Computed values

According to PBEsol ΔSCF on r2SCAN+rVV10 geometries, a surface Hf atom (bonded to 6 O, and to C of the adsorbate; 0.9 Å below the adsorbate-free surface's top heavy atom) beside intact adsorbed AlMe2(OiPr) on clean (-111) face of HfO2 in the monoclinic phase (at a coverage of 0.76/nm²) (remark: its lab check passed, but had no case like this; its calibration, in a metal, may not carry over; less sure for a transition metal in a compound) has a core-level Hf 4f7/2 binding energy (from the vacuum level of the adsorbate-free surface, calibrated to one measured line) of 21.40 eV.